Calculated properties

| Compound | Space group | Case | measured | Functional | Remark | Formation energy from the elements [eV atom⁻¹] |
|---|---|---|---|---|---|---|
| ReSe₄W | Cm, no. 8 | - | - | PBE+D3(BJ) | - | -0.3 |
| bulk Janus 3R-MoSSe | - | - | - | MACE-MPA-0+D3(BJ) (machine-learned potential) | - | -0.8 |
| Co₂Cu | P2/m, no. 10 | - | - | PET-OMat-S (machine-learned potential) | - | 0.1 |
| BaPt₂Sb₆Sr | Amm2, no. 38 | - | - | DFT-PBE | - | -0.5 |
| WMoTe4 | C2/m | sheet, 1 layer | - | PET-OMat-S (machine-learned potential) | doubtful: it includes the strain energy of another functional's geometry | -0.2 |
| AgCu | P4/nmm, no. 129 | - | - | DFT (LDA) | doubtful: it includes the strain energy of another functional's geometry | 0.1 |
| Al₂GaInO₆ | Cm, no. 8 | - | - | r2SCAN+D4 | doubtful: it includes the strain energy of another functional's geometry | -2.6 |
| HfZrGeSiO8 | I-4 | - | - | DFT-PBEsol | - | -3.0 |
| ReSTe | P6₃mc, no. 186 | - | - | PBE+D3(BJ) | - | -0.1 |
| MoSe₂ | P2₁/m, no. 11 | two-dimensional structure, 1-layer-thick film | - | vdW-DF | doubtful: it includes the strain energy of another functional's geometry | -0.4 |
| Ge₂S₅SbSc | P3m1, no. 156 | two-dimensional structure, 1-layer-thick film | - | SevenNet-0 (machine-learned potential) | doubtful: it includes the strain energy of another functional's geometry | -0.6 |
| As₂Mo | C2/m, no. 12 | - | - | PET-OMAD-S (machine-learned potential) | - | -0.3 |
| alpha′-Ga₂S₃ | Cc, no. 9 | - | formation enthalpy = -122.8 kcal/mol (298 K) | MACE-MPA-0 (machine-learned potential) | - | -0.7 |
| Cd₃Mg₃SeTe₅ | Cm, no. 8 | - | - | DFT (LDA) | - | -0.6 |
| CsZnBAs2O8 | P-1 | - | - | DFT (LDA) | - | -1.9 |
| W2MoSi5Ge | P1 | - | - | PET-MAD-S 1.6 (machine-learned potential) | - | -0.2 |
| CrN₃Ti₂ | I4/mmm, no. 139 | - | - | DFT-PBE | - | -1.3 |
| AlGa₂In₂P₅ | Cm, no. 8 | - | - | DFT-PBEsol | - | -0.3 |
| ordered GaTe₀.₅Se₀.₅ | - | two-dimensional structure | - | DFT-PBEsol | - | -0.4 |
| La₂LuO₆Y | Cm, no. 8 | - | - | MACE-MPA-0 (machine-learned potential) | - | -3.6 |
| NiNbO4 | P2/c | - | - | DFT-r2SCAN | - | -2.1 |
| HfTaNbC3 | I4mm | - | - | DFT-PBEsol | - | -0.8 |
| ordered SnS₁.₅Se₀.₅ | Cm, no. 8 | - | - | r2SCAN+D3(BJ) | - | -0.5 |
| Ge₄NiPd₆PtSi₄ | Cm, no. 8 | - | - | DFT-PBEsol | - | -0.5 |